Simulation summary

Crystal; Case; Functional; Remark; Result
amorphous In-Ga oxide (In:Ga = 3:1); "Ga atom (bonded to 5 O; 3.25 Å from the defect) at interstitial H (charge -1; as a hydroxyl; nearest metals In at 2.6 Å, In at 2.7 Å, In at 2.8 Å, In at 2.9 Å and In at 3.1 Å)"; HSE06 on r²SCAN geometries; "such values missed their lab check; a learned potential made the glass; it may ionize in a larger cell; metals trap two of the electrons, and in HSE06 such forms are almost never as stable as charge +1"; quadrupole coupling C_Q of ⁷¹Ga 6.9 MHz
amorphous Ga2O3; "Ga atom (neighbours O at 1.87, 1.91, 1.91 and 2.01 Å; H at 1.72 Å; nearest metal Ga at 2.86 Å; 1.72 Å from the defect) at an O vacancy holding one H (charge -1; as H on metal; the missing O was bonded to 3 Ga; nearest metals Ga at 1.8 Å, Ga at 1.9 Å, Ga at 2.4 Å, Ga at 3.3 Å and Ga at 3.6 Å)"; LAK on r²SCAN geometries; "such values missed their lab check; a learned potential made the glass; metals trap two of the electrons, and in HSE06 such forms are almost never as stable as charge +1"; "quadrupole coupling C_Q of ⁷¹Ga -15.1 MHz; field-gradient asymmetry η 0.82"
amorphous In-Ga oxide (In:Ga = 1:5); "Ga atom (bonded to 4 O; 3.96 Å from the defect) at an O vacancy holding one H (charge +1; as H on metal; the missing O was bonded to 3 Ga; nearest metals Ga at 1.8 Å, Ga at 1.8 Å, Ga at 2.2 Å, Ga at 3.5 Å and Ga at 3.9 Å)"; r2SCAN; "such values missed their lab check; a learned potential made the glass"; "quadrupole coupling C_Q of ⁷¹Ga 21.7 MHz; field-gradient asymmetry η 0.66"
amorphous In-Ga oxide (In:Ga = 1:1); Ga atom (bonded to 4 O at 1.85 to 1.94 Å), defect-free, quenched sample 1; r²SCAN with semicore states; "such values missed their lab check; a learned potential made the glass; the sign means little, as η is near 1"; quadrupole coupling C_Q of ⁷¹Ga -12.7 MHz
amorphous InGaZnO4; "Ga atom (bonded to 4 O; 2.60 Å from the defect) at an O vacancy holding one H (charge +1; as H on metal; the missing O was bonded to 1 In, 1 Ga and 1 Zn; nearest metals Zn at 1.9 Å, Ga at 2.0 Å, In at 2.2 Å, Ga at 2.6 Å and Ga at 2.9 Å)"; r2SCAN; "such values missed their lab check; a learned potential made the glass; the sign means little, as η is near 1"; "quadrupole coupling C_Q of ⁷¹Ga -14.9 MHz; field-gradient asymmetry η 0.96"
amorphous oxide with a metal composition of In:Ga:Zn = 1:2:1; Ga atom (bonded to 5 O at 1.83 to 2.25 Å), quenched structure 3, no defects; HSE06 on r²SCAN geometries; "such values missed their lab check; a learned potential made the glass"; quadrupole coupling C_Q of ⁷¹Ga -26.5 MHz
a-InGaO (In:Ga = 2:1); Ga atom (bonded to 4 O at 1.80 to 1.89 Å) (the lower in coupling of 2 such), quenched structure 1, no defects; r2SCAN; "such values missed their lab check; a learned potential made the glass; the sign means little, as η is near 1"; "quadrupole coupling C_Q of ⁷¹Ga 18.0 MHz; field-gradient asymmetry η 0.94"
amorphous oxide with a metal composition of In:Ga:Zn = 4:2:3; "Ga atom (bonded to 4 O; 2.82 Å from the defect) at an O vacancy holding two H (charge +2; as one H on metal and a hydroxyl; the missing O was bonded to 2 In and 2 Ga; nearest metals Ga at 1.8 Å, Ga at 2.2 Å, In at 2.4 Å, In at 2.5 Å and Zn at 3.5 Å)"; LAK on r²SCAN geometries; "such values missed their lab check; a learned potential made the glass; the sign means little, as η is near 1"; quadrupole coupling C_Q of ⁷¹Ga 8.2 MHz
amorphous oxide with a metal composition of In:Ga:Zn = 1:3:6; "Ga atom (bonded to 4 O; 3.90 Å from the defect) at interstitial H (charge -1; as H on metal; nearest metals Zn at 1.7 Å, In at 1.8 Å, In at 2.7 Å, Zn at 3.3 Å and In at 3.4 Å)"; LAK on r²SCAN geometries; "such values missed their lab check; a learned potential made the glass; usually not the lowest form at this charge; the sign means little, as η is near 1"; quadrupole coupling C_Q of ⁷¹Ga -24.3 MHz
a-GaZnO (Ga:Zn = 2:1); "Ga atom (bonded to 4 O; 2.40 Å from the defect) at an O vacancy holding one H (charge +1; as H on metal; the missing O was bonded to 3 Ga; nearest metals Ga at 1.9 Å, Ga at 2.4 Å, Ga at 2.6 Å, Ga at 3.0 Å and Zn at 3.3 Å)"; HSE06 on r²SCAN geometries; "such values missed their lab check; a learned potential made the glass; includes a lasting rearrangement of the glass; the sign means little, as η is near 1"; quadrupole coupling C_Q of ⁷¹Ga 15.1 MHz
amorphous oxide with a metal composition of In:Ga:Zn = 1:3:2; "Ga atom (bonded to 4 O; 1.90 Å from the defect) at an O vacancy (charge +2; the missing O was bonded to 3 Ga; nearest metals Ga at 1.9 Å, Ga at 1.9 Å, Ga at 2.4 Å, Zn at 2.7 Å and Zn at 3.1 Å)"; r2SCAN; "such values missed their lab check; a learned potential made the glass"; "quadrupole coupling C_Q of ⁷¹Ga 26.0 MHz; field-gradient asymmetry η 0.38"
amorphous Ga-Zn oxide (Ga:Zn = 5:1); Ga atom (bonded to 5 O at 1.85 to 2.05 Å), defect-free, quenched sample 1; r2SCAN; "such values missed their lab check; a learned potential made the glass"; "quadrupole coupling C_Q of ⁷¹Ga -9.9 MHz; field-gradient asymmetry η 0.64"
amorphous In-Ga-Zn oxide (In:Ga:Zn = 2:1:1); "Ga atom (with a share of the trapped electrons; neighbours O at 1.88, 1.92 and 1.99 Å; nearest metal Zn at 2.55 Å; 1.58 Å from the defect) at an O vacancy holding one H (charge -1; as H on metal; the missing O was bonded to 1 Ga and 2 Zn; nearest metals Zn at 1.6 Å, Ga at 1.6 Å, Zn at 2.2 Å, Zn at 2.6 Å and In at 3.3 Å)"; r2SCAN; "such values missed their lab check; a learned potential made the glass; the structure isn't a minimum in HSE06; it may ionize in a larger cell; metals trap two of the electrons, and in HSE06 such forms are almost never as stable as charge +1"; "quadrupole coupling C_Q of ⁷¹Ga -19.1 MHz; field-gradient asymmetry η 0.83"
amorphous In-Ga-Zn oxide (In:Ga:Zn = 1:1:2); Ga atom (bonded to 4 O at 1.82 to 1.91 Å) (the lower in coupling of 2 such), defect-free, quenched sample 1; r2SCAN; "such values missed their lab check; a learned potential made the glass"; "quadrupole coupling C_Q of ⁷¹Ga -15.7 MHz; field-gradient asymmetry η 0.74"
amorphous oxide with a metal composition of In:Ga:Zn = 3:1:2; "Ga atom (bonded to 4 O; to 5 O without the defect; 2.81 Å from the defect) at interstitial H (charge +1; as a hydroxyl; nearest metals In at 2.6 Å, In at 2.6 Å, In at 2.7 Å, Ga at 2.8 Å and Ga at 2.9 Å)"; HSE06 on r²SCAN geometries; "such values missed their lab check; a learned potential made the glass"; quadrupole coupling C_Q of ⁷¹Ga 21.7 MHz
amorphous Ga-Zn oxide (Ga:Zn = 1:1); "Ga atom (bonded to 4 O; 3.77 Å from the defect) at an O vacancy (charge +2; the missing O was bonded to 1 Ga and 3 Zn; nearest metals Zn at 2.0 Å, Zn at 2.3 Å, Zn at 2.5 Å, Ga at 3.2 Å and Ga at 3.2 Å)"; LAK on r²SCAN geometries; "such values missed their lab check; a learned potential made the glass; includes a lasting rearrangement of the glass"; quadrupole coupling C_Q of ⁷¹Ga -25.4 MHz
a-InGaO (In:Ga = 1:2); Ga atom (bonded to 4 O at 1.81 to 1.95 Å), quenched structure 2, no defects; r²SCAN with semicore states; "such values missed their lab check; a learned potential made the glass"; quadrupole coupling C_Q of ⁷¹Ga 23.5 MHz
amorphous oxide with a metal composition of In:Ga:Zn = 2:3:1; Ga atom (bonded to 4 O at 1.81 to 1.87 Å), quenched structure 1, no defects; LAK on r²SCAN geometries; "such values missed their lab check; a learned potential made the glass"; quadrupole coupling C_Q of ⁷¹Ga 18.5 MHz